Calculated properties

With r²SCAN+rVV10 on rescaled rev-vdW-DF2 geometries, we obtain for F at a subsurface interstitial site of Ir(100) (1.7 F atoms/nm², lowest-energy site 2.15–4.3 Å below the surface) (remark: the same calculation in rev-vdW-DF2 missed its lab check on pure metals; the real surface reconstructs, unlike this one) an absorption energy of fluorine with respect to gaseous HF minus half a molecule of H2 (negative values are exothermic) of 6.45 eV and an E_rel with respect to F_ads of 6.64 eV.